With transition-state theory on HSE06-D3(BJ)//r2SCAN+rVV10, we obtain for the reaction GeH3* → GeH2* + H* (decomposition of an adsorbed fragment; the group's H moves to a surface Ge atom that is bonded to its site, and its Ge atom bonds to a surface Ge atom that is bonded to its site) at neighbouring atoms of two dimers in one row (Ge-GeH3 and Ge-H) on Ge(001) 2×1 surface without co-adsorbates (A = 2.56 nm² per surface cell) (remark: r2SCAN+rVV10 missed its lab check on barriers; a state with two lone dangling bonds may have a lower, spin-polarized form) a base-10 logarithm of the barrier-crossing rate constant in s⁻¹ at 300 °C of 8.1, a base-10 logarithm of the barrier-crossing rate constant in s⁻¹ at 400 °C of 8.7 and a base-10 logarithm of the barrier-crossing rate constant in s⁻¹ at 500 °C of 9.2.
With r2SCAN+rVV10, we obtain for the reaction In* + Al(C2H5)3(g) → [1 Al in In's place]* + In(C2H5)3(g) at a top In atom (originally bonded to 5 O) on clean bixbyite In₂O₃(111) (surface area of 1.78 nm² per cell) (remark: not checked against measurements) a ΔE of the conversion reaction of -1.56 eV.
With LAK on r2SCAN geometries, we obtain for an O atom (neighbours Zn at 1.95 Å (which has 4 O), In at 2.18 Å (6 O), In at 2.20 Å (4 O), In at 2.23 Å (5 O); 2.85 Å from the defect) at an O vacancy holding two H (charge 0; as two H on metals; the missing O was bonded to 2 In and 2 Zn; nearest metals Zn at 1.8 Å, In at 2.2 Å, In at 2.4 Å, Zn at 3.0 Å and Ga at 3.4 Å) in amorphous In-Ga-Zn oxide (In:Ga:Zn = 1:1:2) (remark: such values missed their lab check; a learned potential made the glass) a ¹⁷O C_Q of 1.68 MHz and an electric field gradient asymmetry parameter of 0.36.
With a mean-field microkinetic model on RPBE//rev-vdW-DF2 (worse than guessing on published processes), we obtain for the thermal ALD cycle MoCl₅ / purge / N₂H₄ / purge for Mo on Mo(110) (doses: 10 Pa for 2 s then 100 Pa for 10 s, with 5 s purges) (remark: this model missed its lab check; saturation is unsure, as dense layers rebuild the surface; no growth of Mo, with solid MoCl2 favoured; that may be false, as this functional puts deposition too far uphill) a net Mo gain per ALD cycle at a substrate temperature of 100 °C of 0.00 atoms/nm², a net Mo gain per ALD cycle at a substrate temperature of 200 °C of 0.00 atoms/nm² and a net Mo gain per ALD cycle at a substrate temperature of 300 °C of 0.00 atoms/nm².